Computed values

hcp–bcc heterophase boundary joining Re(0001) to Mo(110), stack given from the bottom upwards, 15:14 matched surface cells, coherency strain up to 0.7%, azimuthal misorientation 11° between successive crystals' close-packed rows by PBEsol+SOC + Landauer transport (remark: the same calculation in r2SCAN missed its lab check; an idealized interface) -> Sharvin-corrected specific resistance 1.05 fΩ m², ⟨R⟩ for electrons impinging from the bottom Re lead 51.6 %, ⟨R⟩ for electrons impinging from the top Mo lead 56.4 %, Landauer conductance per unit area 0.5147 ×10¹⁵ S/m²
amorphous SiO2 film surface with an areal OH density of 4.1/nm², (cyclopentadienyl)trimethoxohafnium adsorbed, at a gas pressure of 10 Pa, in a 1.45 nm² simulation cell by transition-state theory on r2SCAN+rVV10 (remark: not checked against measurements; one patch of a glass that a learned potential made; the slab has a lower form) -> log10 θeq of the intact molecule at 250 °C, neglecting reactions -5.0
polar orthorhombic (Pca21) Hf0.5Zr0.5O2 with Ge on 9.38% of the cation sites, zero stress, one Zr15Hf14Ge3O64 special quasirandom structure (SQS) by HSE (remark: not checked against measurements; the polar phase is strongly distorted) -> theoretical energy gap (counting any defect levels) 5.74 eV
gas-phase dissociative ionization e⁻ + Ga(NEtMe)3 → Ga(NEtMe)2⁺ + NEtMe + 2 e⁻ by ωB97M-V//ωB97X-D3(BJ) (remark: not checked against measurements) -> reaction threshold energy from thermochemistry at 0 K 8.94 eV
gaseous vinyltrimethylsilane (SiMe3(vinyl)), Si atom (bonded to 4 C), isolated-molecule calculation by r2SCAN on r2SCAN+rVV10 geometries -> atoms-in-molecules (AIM) charge on Si in the ground state 2.80 e, Bader atomic charge q(Si) in the core-hole final state, hole charge counted 1.89 e
gaseous CoBr, name: cobalt monobromide by binary-encounter-Bethe (BEB) theory on Hartree-Fock orbitals with an ωB97M-V threshold (remark: not checked against measurements; its ionization threshold is unsure; Hartree-Fock's electronic state may differ from DFT's) -> k_ion (Maxwellian electrons, kBT = 2 eV) 4.1e-16 m³/s, k_ion (Maxwellian electrons, kBT = 3 eV) 2.8e-15 m³/s, k_ion (Maxwellian electrons, kBT = 5 eV) 1.5e-14 m³/s, k_ion (Maxwellian electrons, kBT = 10 eV) 6.5e-14 m³/s
Si dangling bond back-bonded to three C atoms near the Al2O3/4H-SiC(0001) interface, 0.8 Å into the 4H-SiC from interface 1, the Si face, (0001), of 4H-SiC against Al2O3, total charge 0, reaction: Si• + H2 → Si-H + H by HSE (remark: one path at one site in one model; this method missed its lab check) -> EIS relative to neutral DB + H2(g) 0.25 eV, energy at the top of the minimum-energy path relative to the unreacted neutral dangling bond and isolated H2 0.80 eV, EFS − E(DB⁰) − E(H2, gas) 0.72 eV, reaction energy ΔEr with non-interacting reactants and non-interacting products 0.64 eV
interstitial O in amorphous Ga-Zn oxide (Ga:Zn = 5:1), at a site where it rests at charge 0 as a peroxide ion, with O bonded to Ga at 1.88 Å, Zn at 2.33 Å, and O bonded to Ga at 1.96 Å, Zn at 2.05 Å, Fermi level at the conduction band minimum, against ½O2 by DD-PBE0 (remark: a learned potential made the glass; not checked against measurements, and a related check on crystals missed; a single hole may be bound too weakly; one site in one model) -> formation energy of the defect in the -1 charge state 0.01 eV
amorphous Al2O3 film surface with an areal OH density of 7.2/nm², (1,3-cyclohexadiene)(p-cymene)ruthenium adsorbed, simulation cell cross-section 1.11 nm² by transition-state theory on HSE06-D3(BJ)//r2SCAN+rVV10 (remark: not checked against measurements; includes a surface proton's move; one patch of a glass that a learned potential made; the slab has a lower form) -> activation energy of non-dissociative desorption at 250 °C (Arrhenius) 1.29 eV, log10 of the molecular desorption rate constant in s⁻¹ at 150 °C 3.0, log10 of the molecular desorption rate constant in s⁻¹ at 250 °C 6.0, log10 of the molecular desorption rate constant in s⁻¹ at 350 °C 8.0, log10 of the molecular desorption rate constant in s⁻¹ at 450 °C 9.4
ordered InAs0.25P0.75 (P-43m), interstitial F, alloy with ordered site occupancies by r2SCAN+rVV10 with HSE06 band edges (remark: a lower state may be missing) -> most positive stable charge 0.00 e, lowest thermodynamically stable charge state -1 e
OH-covered a-InGaZnO4 with 6.9 OH nm⁻², reaction O-Hf(NMe2)3* + H2O → O-Hf(NMe2)2(OH)* + HNMe2 (co-reactant's ligand exchange; following O-H* + Hf(NMe2)4 → O-Hf(NMe2)3* + HNMe2; the grafted Hf is bonded to one O and one OH of the surface), periodic surface cell, 1.16 nm² by r2SCAN+rVV10 (remark: one patch of a glass that a learned potential made; other bonds change too; the saddle covers only a later part of the step) -> lower bound on ν‡ (imaginary mode, absolute value) 580 cm^-1
the second intermediate in the aqueous cleavage of the Si-O bond of Si(OH)3-OH by H2O2 (keeping its O-O bond), 3 further explicit waters, etchant at 1 mol/L, associative path; at this point: adduct by B3LYP-D4/C-PCM -> Si–O distance to the leaving group 1.665 Å
t-HfO2:Be (P42/nmc) with 3.12% Be on the cation sublattice and 1.56% charge-compensating V_O on the O sublattice, film constrained in plane to the (001) net of the polar phase, biaxially strained by -2%, own lowest-energy orientation, alloy modeled by one Hf31BeO63 SQS by r2SCAN+rVV10 (remark: the tetragonal cell is distorted, and is tetragonal only on average) -> average Born effective charge of Be 2.09 e, average Born effective charge of Hf 5.20 e, average Born effective charge of O -2.59 e
polar orthorhombic (Pca21) HfO2 with Mg on 3.12% of the cation sites and compensating vacancies on 1.56% of the O sites, biaxially strained (-1%) (001) film, single Hf31MgO63 SQS, coherent polarization reversal through the tetragonal structure by HSE06 on r2SCAN+rVV10 geometries -> theoretical energy gap (at the transition state) 5.91 eV
SiBr2Cl2 adsorbed on Si-terminated C54-TiSi2(111) by rev-vdW-DF2 (remark: this method missed its lab check) -> adsorption energy E_ads (negative = bound) -0.44 eV, formation energy relative to HCl(g), SiH4(g), HBr(g) and H2(g) -3.51 eV
pair of neutral Ga and W atoms in vacuum, b = 0 trajectory on the lowest electronic state found, as a function of relative translational energy by scalar-relativistic r2SCAN (remark: not checked against measurements) -> apsis of the collision at 300 eV 0.881 Å, apsis of the collision at 1000 eV 0.660 Å, apsis of the collision at 3000 eV 0.485 Å
gas-phase dissociative electron attachment e⁻ + Cu(acac)(PF3) → Cu(acac)⁻ + PF3, acac: acetylacetonato by r2SCAN-D4//ωB97X-D3(BJ) (remark: not checked against measurements) -> reaction threshold energy from thermochemistry at 0 K 1.31 eV
otherwise H-terminated Si(110), band of the Si-H stretch of SiH bonded to Ge (one mode per cell) at the reacting site after the step SiH2Cl* → SiH* + HCl(g) (at two bonded surface atoms (Ge-SiH2Cl and Ge-H)), supercell cross-section 1.3 nm² by r2SCAN+rVV10 (remark: not checked against measurements; this method's intensities are noisy on Si and Ge, and weak ones by twofold or more; the product may have lower forms) -> absolute IR intensity A per cell (E-field perpendicular to the surface) 5.1 km/mol
SiFI2_ads → SiFI_ads + I_ads on silicon-terminated TaSi2(10-12) by harmonic transition-state theory on r2SCAN+rVV10//rev-vdW-DF2 (remark: the same calculation in rev-vdW-DF2 missed its lab check on barriers; the surface itself rearranges) -> log10 of the site-normalized backward rate constant in s⁻¹ at unit coverages, 300 °C 8.1
gas-phase reaction Al(CH3)3 + SiH3OH → Al(OSiH3)(CH3)2 + CH4, second reactant: a molecular model of a lone silanol, in its smallest model; surface modeled: silica by transition-state theory with Eckart tunneling on PBE0-D3(BJ)//ωB97X-D3(BJ) (remark: not checked against measurements; overstated, as the saddle lies below the reactants) -> log10 of the high-pressure-limit rate constant (cm³ molecule⁻¹ s⁻¹) at 100 °C -10.4, log10 of the high-pressure-limit rate constant (cm³ molecule⁻¹ s⁻¹) at 200 °C -11.2, log10 of the high-pressure-limit rate constant (cm³ molecule⁻¹ s⁻¹) at 300 °C -11.7, log10 of the high-pressure-limit rate constant (cm³ molecule⁻¹ s⁻¹) at 400 °C -12.0
reaction N2H4* + Cl* → NH2NH* + HCl* on Rh(111) precovered with 4.0 Cl per nm², cell cross-section 1.01 nm^2 by harmonic transition-state theory on r2SCAN+rVV10//rev-vdW-DF2 (remark: the same calculation in rev-vdW-DF2 missed its lab check on clean surfaces' barriers; the slab's lower magnetic state isn't used) -> log10(kf/s⁻¹) at 200 °C, per site at unit coverages 0.3, log10(kf/s⁻¹) at 300 °C, per site at unit coverages 2.7, log10(kf/s⁻¹) at 400 °C, per site at unit coverages 4.4
amorphous gallium zinc oxide with an atomic Ga:Zn ratio of 1:5, Zn atom (neighbours O at 1.89, 1.89, 1.97 and 2.27 Å; nearest metal Zn at 2.52 Å; 2.69 Å from the defect) at an O vacancy (charge +1; the missing O was bonded to 1 Ga and 3 Zn; nearest metals Ga at 1.7 Å, Zn at 1.9 Å, Zn at 2.2 Å, Zn at 2.7 Å and Zn at 3.3 Å) by HSE06 on r2SCAN geometries (remark: a learned potential made the glass; the structure isn't a minimum in HSE06; this form is never the stable one in HSE06) -> s-like net spin within the atom's PAW radius -0.001 electrons, p component of the local spin magnetization in the PAW sphere -0.001 electrons, d-projected spin population within the atomic PAW sphere 0.002 electrons
single NbOCl2 sheet adopting the NbOI2 crystal structure, at +4% strain along the metal-oxygen chain axis with the other axis held, relaxed from a polar start by r²SCAN (remark: not checked against measurements) -> lattice constant along the metal-oxygen chain axis 4.036 Å, lattice constant along the halogen-bridged axis 6.712 Å, distance between the top and bottom atomic planes 3.88 Å, metal dimerization (long minus short metal-metal distance across the halogen bridges) 0.831 Å, in-plane component of the 2D polarization 245 pC/m, mean effective charge of a metal cation over its polar off-centre shift 8.4 e
solid Ge2H6S (SMILES [GeH3][S][GeH3]), molecular crystal, space group Pbcn, 8 formula units per primitive cell, hypothetical packing copied from the Si analogue by rev-vdW-DF2 -> mean bond length ⟨d(Ge–S)⟩ 2.261 Å, closest intermolecular Ge···S contact 3.43 Å, intermolecular d_min(Ge···Ge) 4.12 Å, closest intermolecular Ge···H contact 3.20 Å